compound & symmetry & case & theory & remark & result & measured \\
\hline
Ti2TaNbSi8 & Pm, monoclinic & - & WC & - & cell volume per atom 14.4 Å3/atom & - \\
ordered Mg0.25Zn0.75O(010) slab & Cm, monoclinic & 4.9 Å film & HSE06@PBE & - & conduction band minimum below the vacuum level 3.75 eV & - \\
BiSbSeTe2 & R3m, rhombohedral & two-dimensional (2D) nanosheet, 1 layer & PBEsol+D3 & - & theoretical band-gap energy 0.70 eV & - \\
SnPt2S6 & P-31m, trigonal & two-dimensional (2D) nanosheet, 2 layers & r2SCAN+D3(BJ) & - & theoretical E_g^dir 1.829 eV & - \\
MnP & - & (001) surface slab, about 9 Å thick, with As for the outermost P & PBE & - & total magnetic moment per atom 0.95 μB/atom & - \\
AlGa3As4 & Pm-3m & - & PBEsol & - & excess enthalpy over a mechanical mixture of Fm-3m AlAs and Fm-3m GaAs 4.851 meV per atom & - \\
CdZnSiO4 & Imma, orthorhombic & - & MACE-MPA-0 (machine-learned potential) & - & formation enthalpy -1.92 eV atom⁻¹ & - \\
TaSn3Se8 & P2/m & neutral Sn interstitial, 24-atom cell, from the pure elements & LAK & doubtful: it includes the strain energy of another functional's geometry & ΔE_f 2.18 eV & - \\
Sn2SSe & R-3m & (11-20) surface, 8.3 Å film & LAK & doubtful: it includes the strain energy of another functional's geometry & surface energy -0.12 J m-2 & - \\
LaNbN2Cl2 & R3m, rhombohedral & two-dimensional (2D) nanosheet, 2 layers & PBE+D3(BJ) & - & average nearest-neighbor distance ⟨d_NN⟩ 2.321 Å; vertical distance between the top and bottom atoms 15.58 Å; average interlayer distance d 9.223 Å & - \\
face-centered cubic La & - & substitutional cadmium, 1 in 27 & r2SCAN & - & average DOS within approximately ±0.4 eV of the Fermi level 1.570 states/eV per atom & - \\
CoNi2Al3(100) slab & Cmmm, orthorhombic & 4.0 Å film & PBEsol & - & surface energy 2.01 J m-2 & - \\
Ba2YNbO6 & - & (110) surface slab, about 9 Å thick & HSE06 & - & ionization potential (IP) 6.25 eV & - \\
brucite (MgH2O2) & - & two-dimensional (2D) nanosheet, 1 layer & PBE0@PBE & - & conduction band minimum below the vacuum level 0.64 eV & - \\
C(110) slab & Fd-3m, cubic & 11.4 Å film, hydrogen-capped & HSE06 & - & theoretical E_g^dir 2.750 eV & bulk C (diamond, Fd-3m): smallest direct gap = 7.02 eV (single crystal, 295 K, reflectance) \\
InGaAlP3(010) slab & Imm2, orthorhombic & 4.0 Å film & PBE & - & surface energy 0.56 J m-2 & - \\